Simulation summary

amorphous SiNO (atomic ratio Si:N:O = 40:40:20), Ba substituting for Si, mean value for the sites sampled by HSE (remark: this method missed its lab check in oxides; a learned potential made the glass; only 3 of 6 sites gave a value) → vertical level above valence band (charge -1 to -2) 3.21 eV, vertical level below conduction band (charge -1 to -2) 1.64 eV
La6BiAs4 (space group Cmcm) by r2SCAN+rVV10 → net magnetic moment 0.0 μB/atom
orthorhombic barium titanate (100)/perovskite calcium stannate (010) heterostructure by r2SCAN+rVV10 with HSE06 band edges → valence offset (film less substrate) 0.72 eV, conduction offset (film less substrate) 0.02 eV
silica(110) [I-42d]/aragonite-type lanthanum borate (101) interface by r2SCAN+rVV10 → work of separation 0.92 J/m², interface dipole 2.45 eV
BaAu2Al2 (space group I4/mmm, #139) by r²SCAN → quadrupole coupling size (Au) 151 MHz, highest NQR line (Au) 75.7 MHz
Rb2AmO3 (space group C2/m) by r²SCAN → mean Bader charge (Rb) 0.81 e, mean Bader charge (Am) 2.23 e, mean Bader charge (O) -1.29 e
MnPd2Ag (space group P4/mmm, #123) by r2SCAN + SOC → orbital moments (spins along c, Mn) 0.010 μB, orbital moments (spins along a, Mn) 0.011 μB
Ta4FeAs (space group P4/mcc, #124) by r2SCAN + SOC → magnetic anisotropy constant 0.13 MJ/m³, magnetic anisotropy energy 0.079 meV per magnetic atom
2D heterostructure tin monosulfide/BiClTe by r2SCAN+rVV10 with HSE06 band edges → electron barrier from the lower sheet into the upper 1.548 eV
Ru2CrSi (space group P4/mmm) by r2SCAN + SOC → orbital moments (spins along a, Cr) -0.015 μB
ScHfFeCo (space group P4mm, #99) by r2SCAN + SOC → orbital moments (spins along a, Fe) 0.009 μB
Zr2TiAuC (space group P4/mmm), 197Au Mössbauer spectrum by r²SCAN → quadrupole splitting (Au) -0.57 mm/s, field gradient Vzz (Au) -5.34 ×10²¹ V/m², field gradient's asymmetry (Au) 0.00
InMo3Se3 (space group P63/m, #176) by r²SCAN → field gradient Vzz (In) 1.11 ×10²¹ V/m², field gradient's asymmetry (In) 0.00, quadrupole coupling size (In) 20.8 MHz, highest NQR line (In) 3.46 MHz
Pr3BiO6 (space group R-3, #148) by r²SCAN (remark: 4f levels left out) → theoretical band gap with spin-orbit coupling 2.72 eV, theoretical least direct gap with spin-orbit coupling 2.74 eV
EuZnAsF (space group P4/nmm, #129) by r2SCAN + SOC → orbital moments (spins along c, Eu) -0.050 μB, orbital moments (spins along [110], Eu) -0.046 μB
SrAg3Au (space group Cmcm, #63) by r²SCAN → field gradient Vzz (Au) -26.6 ×10²¹ V/m², field gradient's asymmetry (Au) 0.00
monoclinic zirconia (space group P21/c, #14), N–Sr complex (N_O–Sr_Zr) by HSE (remark: N_O–Sr_Zr(0) is lower with its parts further apart; the host may rearrange around Sr_Zr(0)) → binding energy (positive if they attract) (between neutral defects) 2.69 eV
Np6PuN12 (space group R-3) by r²SCAN → mean Bader basin volume (Np) 15.8 Å³, mean Bader basin volume (Pu) 15.4 Å³, mean Bader basin volume (N) 12.6 Å³
SrZr(PO4)2 (space group P-1, #2), Zr-on-Sr antisite defect by HSE (remark: further charges may be stable) → transition level below conduction band (+1/0) 0.77 eV
GexIr1−xO2 (x = 0.25) (space group P42/mnm, #136), randomly mixed alloy by r²SCAN → net spin moment 0.02 μB/atom, volume above Vegard's law 0.6 %
HfMn4P2 (space group P42/mnm, #136) by r2SCAN + SOC → magnetic anisotropy constant 0.99 MJ/m³, magnetic anisotropy energy 0.14 meV per magnetic atom
Ge3N4 (germanium nitride) (space group I-43d, #220), T = 600 K by r²SCAN → lattice thermal conductivity 38 W/(m K), lattice thermal conductivity in 100 nm grains 20 W/(m K), lattice thermal diffusivity 12 mm²/s
MnFeCoGa (space group Pmmm) by r2SCAN + SOC → orbital moments (spins along c, Mn) 0.019 μB, orbital moments (spins along c, Fe) 0.059 μB, orbital moments (spins along c, Ga) 0.001 μB, orbital moments (spins along a, Mn) 0.013 μB, orbital moments (spins along a, Fe) 0.045 μB
CaRuIrSi2 (space group I-4m2, #119) by r²SCAN → field gradient Vzz (Ru) 4.58 ×10²¹ V/m²